Simulation summary

VFe14Al (space group Pm-3m) | r²SCAN | maximum on-site magnetic moment: 2.71 Bohr magnetons | μ_0M_s: 2.02 T | magnitude of the spin polarization at the Fermi level: 38 %
Tb4As3Se (space group I4/mmm) | r2SCAN+rVV10 | heat of formation: -1.96 eV atom⁻¹
Zr2RuAl3 (space group P63/mmc), (10-10) surface | r²SCAN | vacuum work function: 3.69 eV
GaCrO3 (space group P21/m) | r2SCAN+U+rVV10 | heat of formation: -2.19 eV atom⁻¹